* Li3PS4 [No. 217]: r²SCAN+rVV10 density-of-states mass of the electrons 0.62 mₑ, electron mass in the lightest direction 0.63 mₑ, electron mass in the heaviest direction 0.63 mₑ, electrons' distance to the next band at their edge 2.11 eV, density-of-states mass of the holes 2.05 mₑ, hole mass in the lightest direction 1.06 mₑ
* K3TlF4 [No. 221]: a calculation of effective masses (r²SCAN on HSE06's structure, without spin-orbit coupling) density-of-states mass of the electrons 2.04 mₑ, electrons' distance to the next band at their edge 1.57 eV, holes' distance to the next band at their edge 2.71 eV, electrons' least distance to the next band, among the states near their edge 1.09 eV, holes' least distance to the next band, among the states near their edge 2.61 eV
* zinc-blende CuCl [No. 216]: r²SCAN+rVV10 density-of-states mass of the electrons 0.28 mₑ, electron mass in the lightest direction 0.29 mₑ, electron mass in the heaviest direction 0.29 mₑ, density-of-states mass of the holes 4.41 mₑ, hole mass in the lightest direction 1.67 mₑ, hole mass in the heaviest direction 1.67 mₑ; vs experiment: electron mass 0.41 m_e, hole mass 2.01 m_e (from emission band temperature shift, exciton-electron collision emission)
* LiOH [No. 129]: DFT (r2SCAN) density-of-states mass of the electrons 0.68 mₑ, electron mass in the lightest direction 0.68 mₑ, electron mass in the heaviest direction 0.72 mₑ, electrons' distance to the next band at their edge 2.38 eV, density-of-states mass of the holes 5.39 mₑ, hole mass in the lightest direction 3.15 mₑ
* Ba2CrS2Br2 [No. 139]: r²SCAN+rVV10 density-of-states mass of the electrons 1.12 mₑ, electron mass in the lightest direction 0.44 mₑ, electron mass in the heaviest direction 18.36 mₑ, electrons' distance to the next band at their edge 1.06 eV, density-of-states mass of the holes 3.63 mₑ, hole mass in the lightest direction 2.01 mₑ
* K2P3 [No. 69]: DFT (r2SCAN) density-of-states mass of the electrons 0.812 mₑ, electron mass in the lightest direction 0.32 mₑ, electron mass in the heaviest direction 1.43 mₑ, electrons' distance to the next band at their edge 0.41 eV, density-of-states mass of the holes 0.906 mₑ, hole mass in the lightest direction 0.521 mₑ
* BiAlBr6 [No. 2]: r²SCAN+rVV10 density-of-states mass of the electrons 1.15 mₑ, electron mass in the lightest direction 0.47 mₑ, electron mass in the heaviest direction 2.09 mₑ, electrons' distance to the next band at their edge 0.45 eV, density-of-states mass of the holes 7.52 mₑ, hole mass in the lightest direction 2.37 mₑ
* InSn2Br5 [No. 140]: DFT (r2SCAN) density-of-states mass of the electrons 1.285 mₑ, electron mass in the lightest direction 0.31 mₑ, electrons' distance to the next band at their edge 0.74 eV, density-of-states mass of the holes 4.647 mₑ, hole mass in the lightest direction 1.039 mₑ, hole mass in the heaviest direction 1.619 mₑ